Calculated properties

Task: estimate the r2SCAN's harmonic phonons result for MgIn2Se4 (Fd-3m).
Answer: fixed-lattice zero-point renormalisation (ZPR) of the bandgap using r2SCAN phonons -87 meV and phonon-induced bandgap shift ΔEg at T = 300 K (r2SCAN phonons, no thermal expansion) -182 meV